Computed values

Formula & Case & Method & Remark & Result \\
\hline
pristine TiN(100) & reaction [C5H7O2]* + MoCp2H2 → H* + [C5H7O2]MoH(C5H5)2* (MoCp2H2 = bis(cyclopentadienyl)dihydridomolybdenum) at a full inhibitor layer of acetylacetone (enol) (bound by Hacac → C5H7O2* + ½ H2; 3.4 per nm²), less one molecule per cell,, supercell area of 1.78 nm² & optB88-vdW//r²SCAN+rVV10 & not checked against measurements; from a constrained structure, not a true saddle; the constraint may raise the top & ΔE‡ relative to the separated reactants 2.47 eV; reaction barrier from the adsorbed state 3.12 eV \\
clean W(110) & reaction Hf(NEtMe)4 → Hf(NEtMe)3* + NEtMe* (Hf(NEtMe)4 = tetrakis(ethylmethylamido)hafnium) at a full inhibitor layer of acetylacetone (enol) (bound by Hacac → C5H7O2* + ½ H2; 2.7 per nm²), supercell area of 1.48 nm² & r²SCAN+rVV10 & not checked against measurements; from a constrained structure, not a true saddle & ΔE‡ relative to the separated reactants 5.57 eV; reaction barrier from the adsorbed state 6.47 eV; transition-state destabilization by the inhibitor (positive if raised), inhibited minus uninhibited surface at their respective best sites 8.84 eV \\
amorphous-phase Al$_2$O$_3$ & reaction Al-O + NH3 → Al-NH2 + H-O of one molecule with one Al-O bond, typical-bond average, N = 3 & PBE0-D3(BJ) on r²SCAN+rVV10 geometries & barely checked against measurements; a learned potential made the glass; probably about 0.2 eV too low, to judge by coupled cluster on molecules; the search is unsure in glasses with a metal; at some sites the attacked bond doesn't fully break; at some sites a higher saddle may lie on the way & saddle-point energy (isolated molecule + pristine glass taken as zero) 2.26 eV \\
bare Ru(0001) & reaction HfCl4 → HfCl3* + Cl* at a full inhibitor layer of pentanenitrile (bound by BuCN → C5H8N* + ½ H2; 2.5 per nm²), less one molecule per cell,, 1.57 nm² cell & rev-vdW-DF2//r²SCAN+rVV10 & not checked against measurements; other bonds change too & ΔE‡ relative to the separated reactants -2.87 eV; reaction barrier from the adsorbed state 0.17 eV; transition-state destabilization by the inhibitor (positive if raised), inhibited minus uninhibited surface at their respective best sites -0.55 eV; adsorbed-product state energy with respect to the isolated reactants -2.91 eV \\
amorphous SiO$_2$ surface with an OH density of 4.1 nm⁻² & reaction O-[C3H9Si]* + InMe3 → O-InMe2* + [C3H9Si]Me (InMe3 = trimethylindium) at a full inhibitor layer of (dimethylamino)trimethylsilane (bound by SiMe3(NMe2) + H* → SiC3H9* + C2H7N; 2.8 per nm²), supercell area of 1.45 nm² & r²SCAN+rVV10 & not checked against measurements; one patch of a glass that a learned potential made; the slab has a lower form & ΔE‡ relative to the separated reactants 1.55 eV; reaction barrier from the adsorbed state 2.16 eV; adsorbed-product state energy with respect to the isolated reactants -0.31 eV; net reaction energy with reactants and products at infinite separation -0.16 eV \\
non-crystalline Si$_3$N$_4$ with 4.3 surface NH$_2$ and 4.3 surface NH per square nanometer & reaction N-H* + HfCl4 → N-HfCl3* + HCl at a full inhibitor layer of 2,2,6,6-tetramethyl-3,5-heptanedione (enol) (bound by Hthd + NH2* → C11H19O2* + NH3; 1.7 per nm²), supercell area of 1.16 nm² & HSE06-D3(BJ)//r²SCAN+rVV10 & not checked against measurements; a higher saddle may lie on the way; its edge-sharing tetrahedra may be unusually reactive; one patch of a glass that a learned potential made; the slab has a lower form & ΔE‡ relative to the separated reactants 2.10 eV; reaction barrier from the adsorbed state 2.59 eV; transition-state destabilization by the inhibitor (positive if raised), inhibited minus uninhibited surface at their respective best sites 3.60 eV \\
bare Cu(111) & reaction [C2F3O2]* + Ru(tmm)(CO)3 → [C2F3O2]Ru(tmm)(CO)2* + CO (Ru(tmm)(CO)3 = tricarbonyl(trimethylenemethane)ruthenium) at a full inhibitor layer of CF3COOH (bound by CF3COOH → C2O2F3* + ½ H2; 6.1 per nm²), 1.48 nm² cell & optB88-vdW//r²SCAN+rVV10 & not checked against measurements; a higher saddle may lie on the way; a spectator ligand has slipped on or left its metal & ΔE‡ relative to the separated reactants 2.07 eV; reaction barrier from the adsorbed state 2.51 eV \\
amorphous HfO$_2$ surface with an OH density of 6.7 nm⁻² & reaction O-H* + HfCp(NMe2)3 → O-Hf(C5H5)(NMe2)2* + HNMe2 (HfCp(NMe2)3 = (cyclopentadienyl)tris(dimethylamido)hafnium) at a full inhibitor layer of butanoic acid (bound by nPrCOOH + OH* → C4H7O2* + H2O; 5.0 per nm²), less one molecule per cell,, supercell area of 1.19 nm² & HSE06-D3(BJ)//r²SCAN+rVV10 & not checked against measurements; a surface atom is drawn up, over an unknown barrier; an unconfirmed saddle; one patch of a glass that a learned potential made & ΔE‡ relative to the separated reactants 1.01 eV; reaction barrier from the adsorbed state 1.98 eV; transition-state destabilization by the inhibitor (positive if raised), inhibited minus uninhibited surface at their respective best sites 2.76 eV \\